## HfTi2Ga2 (space group P4/mbm), (100) surface, 3.6 Å film
PBEsol results
work function: 4.2 eV

## SrRhAs(001) surface (space group P213, No. 198), 9.7 Å film
LDA results
work function: 3.6 eV

## LuCu2Si2(100) surface (space group I4/mmm, No. 139), 7.7 Å film
rev-vdW-DF2 results
work function: 4.4 eV

## orthorhombic Ti3Sn(010) surface, 15.6 Å film
r2SCAN results
work function: 4.0 eV

## Pt3Pd2Zn4(11-20) surface (space group P-3m1, No. 164), 8.5 Å film
BLYP results
work function: 4.4 eV

## SrMg2Y (space group P4/mmm), (110) surface, 8.4 Å film
HSE06 results
work function: 3.1 eV

## VPtSe3Te (space group Pm, No. 6), freestanding sheet, 2 layers
r2SCAN results
remark: doubtful
work function: 5.4 eV

## Sc5Ru4In(101) surface (space group P4/mmm, No. 123), 9.4 Å film
HISS results
work function: 3.6 eV

## TaSn2 (space group P6422), (0001) surface, 7.4 Å film
r²SCAN-L results
work function: 4.2 eV

## Sr3Cu4Al2 (space group C2/m), (110) surface, 12.0 Å film
HSE06 results
work function: 2.8 eV

## MgScZr2, slab cut parallel to the (110) plane, about 9 Å thick, with Cd for the outermost Mg
HISS+SOC results
work function: 3.5 eV

## Ni2Cu7(10-10) surface (space group P-31m, No. 162), 11.2 Å film
LDA results
work function: 4.8 eV